Computed values

Ga₂AlAs₃ [Imm2], +1% biaxial strain in the (001) plane / DFT-PBEsol / longest As bond length in the first coordination shell 2.468 Å / perpendicular strain ε⊥ along the (001) normal -0.947 %
AlBAs₂ [I2₁2₁2₁], -3% uniaxial strain along [001] / DFT-r2SCAN / longest As bond length in the first coordination shell 2.134 Å / mean lateral strain ε_lat 0.855 %
Ag₃As [Pmm2], +2% biaxial strain in the (001) plane / DFT-r2SCAN / longest As bond length in the first coordination shell 3.048 Å / perpendicular strain ε⊥ along the (001) normal -2.683 %
OsFeSb3As [Pm], -3% uniaxial strain along [010] / DFT-PBEsol / longest As bond length in the first coordination shell 2.789 Å / mean lateral strain ε_lat 0.541 %